Calculated properties

[rev-vdW-DF2] MoF₅ adsorbed on Si-terminated tetragonal MoSi₂(112) precovered with 3.2 N(CH₃)₂ per nm², 1.24 nm² cell (remark: an adsorbed state may be short-lived; it may split as it lands): shortest bond between an Mo atom of the adsorbate and an Mo atom of the surface = 2.80 Å, d_min(Mo–Si), adsorbate Mo to surface Si = 2.87 Å, d_min(F–Si), adsorbate F to surface Si = 1.75 Å, longest Mo–F bond in the adsorbed species = 2.26 Å